With DFT (PBE), we obtain for HfSiO$_{4}$ (hafnium(IV) silicate) in No. 11 (remark: doubtful) a hole mass (harmonic mean over directions) of 2.284 m_e.

With vdW-DF-C09, we obtain for TiCaK$_{2}$O$_{4}$ in No. 25 (remark: doubtful) a hole mass (harmonic mean over directions) of 1.899 m_e.

With DFT (PBE), we obtain for TiBa$_{3}$O$_{5}$ in No. 140 (at 8 GPa) (remark: doubtful) a hole mass (harmonic mean over directions) of 1.186 m_e.

Calculations on Hf$_{2}$Mg$_{3}$O$_{7}$ in No. 36 with r2SCAN meta-GGA (remark: doubtful) yield a hole mass (harmonic mean over directions) of 1.087 m_e.

Calculations on NbScBa$_{2}$O$_{6}$ in No. 25 with rev-vdW-DF2 yield a hole mass (harmonic mean over directions) of 1.695 m_e.

With DFT (PBEsol), we obtain for Zn$_{2}$CdS$_{2}$Se in No. 156 a hole mass (harmonic mean over directions) of 0.274 m_e.

With GLLB-SC, we obtain for SiO$_{2}$ (silicon(IV) oxide) in No. 180 ((0001) biaxial strain, ε = +2%) (remark: doubtful) a hole mass (harmonic mean over directions) of 3.075 m_e.

Calculations on HfAl$_{2}$PbO$_{6}$ in No. 44 with DFT (PBE) yield a hole mass (harmonic mean over directions) of 1.274 m_e.

Calculations on ZnY$_{2}$O$_{4}$ in No. 160 with DFT (PBE) yield a hole mass (harmonic mean over directions) of 2.442 m_e.

With RPBE, we obtain for TiHfSr$_{2}$O$_{6}$ in No. 123 (at 10 GPa) (remark: doubtful) a hole mass (harmonic mean over directions) of 1.221 m_e.

With r2SCAN+SOC, we obtain for KBiHf2O6 in Fm-3m (remark: doubtful) a hole mass (harmonic mean over directions) of 1.636 m_e.

Calculations on Sb4S2TeSeI4 in Pm, monoclinic (under +2.4% shear between [010] and [100]) with PBE+D4 yield a hole mass (harmonic mean over directions) of 1.830 m_e, an energy relative to the unstrained cell of 0.346 meV/atom and a shear stress of 0.149 GPa.

With DFT-LDA, we obtain for Sn$_{5}$CdS$_{6}$ in No. 6 ((010) biaxial strain, ε$_{∥}$ = +1.5%, ε$_{⊥}$ = 0) a hole mass (harmonic mean over directions) of 0.401 m_e.

With DFT (PBEsol), we obtain for tetragonal perovskite strontium tin oxide ((100) biaxial strain, ε = -3%) a hole mass (harmonic mean over directions) of 1.707 m_e, an energy relative to the unstrained cell of 24.24 meV/atom and a mean in-plane stress, positive in tension of -10.01 GPa.

Calculations on ZrGeSiN4 in Pm with DFT-LDA yield a hole mass (harmonic mean over directions) of 1.383 m_e.

With PBE+D3(BJ), we obtain for Cd2SnZnO4 in Amm2 (remark: doubtful: the gap is so narrow that the bands may be inverted) a hole mass (harmonic mean over directions) of 0.554 m_e.

With LAK, we obtain for KYS2 in R-3m (+0.5% uniaxial strain along [11-20]) a hole mass (harmonic mean over directions) of 0.642 m_e.

With DFT (PBE), we obtain for HgCdSTe in No. 3 ((100) biaxial strain, ε$_{∥}$ = +3%, ε$_{⊥}$ = 0) a hole mass (harmonic mean over directions) of 0.889 m_e and a mean in-plane stress, positive in tension of 1.803 GPa.

Calculations on cubic perovskite sodium metatantalate ((001) biaxial strain, ε$_{∥}$ = +3%, ε$_{⊥}$ = 0) with DFT-LDA (remark: doubtful) yield a hole mass (harmonic mean over directions) of 1.672 m_e.

With optB88-vdW, we obtain for ordered Sn$_{0.5}$Ge$_{0.5}$C in No. 8 ((001) biaxial strain, ε = +1%) a hole mass (harmonic mean over directions) of 0.368 m_e.

With DFT (PBEsol), we obtain for Zn3HgSe4 in Pm a hole mass (harmonic mean over directions) of 0.136 m_e.

With DFT (PBE), we obtain for GaAlSc$_{3}$N$_{5}$ in No. 8 a hole mass (harmonic mean over directions) of 0.452 m_e.

With SCAN, we obtain for Li$_{2}$CaSiO$_{4}$ (lithium calcium orthosilicate) in No. 121 (at 7.5 GPa) a hole mass (harmonic mean over directions) of 1.843 m_e.

Calculations on Zn5S3Se2 in R3m with DFT (PBEsol) yield a hole mass (harmonic mean over directions) of 0.349 m_e.

Calculations on ordered CuCl$_{0.25}$I$_{0.75}$ in No. 8 with vdW-DF yield a hole mass (harmonic mean over directions) of 0.744 m_e.

With DFT (PBEsol), we obtain for ordered MgI$_{0.25}$Br$_{1.75}$ in No. 8 a hole mass (harmonic mean over directions) of 1.024 m_e.

With AM05, we obtain for CaLiP in No. 189 ((0001) biaxial strain, ε = +1%) a hole mass (harmonic mean over directions) of 0.317 m_e, an energy relative to the unstrained cell of 1.191 meV/atom and a mean in-plane stress, positive in tension of 1.022 GPa.

Calculations on Ba$_{4}$Zn$_{2}$AsPBi$_{2}$ in No. 8 ((001) biaxial strain, ε = +1.5%) with DFT (PBE) (remark: doubtful) yield a hole mass (harmonic mean over directions) of 0.257 m_e.

Calculations on ScAlP2 in P3m1 with DFT-LDA yield a hole mass (harmonic mean over directions) of 2.276 m_e, a shear modulus (Hill average) of 16.02 GPa, a Young's modulus (Hill average) of 44.92 GPa, an elastic constant C11 of 106.8 GPa and an elastic constant C12 of 56.78 GPa.

Calculations on a 2D form of Sn$_{3}$S$_{2}$Se$_{4}$ (+1.6% equibiaxial in-plane strain) with DFT (PBEsol) yield a hole mass (harmonic mean over directions) of 0.405 m_e, an energy relative to the unstrained cell of 4.794 meV/atom and a mean in-plane stress, positive in tension of 1.253 N/m.

With vdW-DF-C09, we obtain for CuBiBr2I2 in P2/m (at 4.5 GPa) (remark: doubtful) a hole mass (harmonic mean over directions) of 0.716 m_e.

With DFT (PBE), we obtain for CdMgZn2Se4 in P-42m (+0.8% biaxial strain in the (110) plane) a hole mass (harmonic mean over directions) of 0.273 m_e, an energy relative to the unstrained cell of 0.819 meV/atom and a mean in-plane stress, positive in tension of 0.726 GPa.